{"compound": "PbBrI", "space_group": "Pnma, orthorhombic", "method": "r²SCAN+rVV10", "remark": "doubtful: it includes the strain energy of another functional's geometry", "E_form [eV/atom]": -1.14}